Within r²SCAN, Pt$_2$Ba$_7$Na$_3$ [Cmmm] is found to have a states at the Fermi level of 0.69 per eV per atom.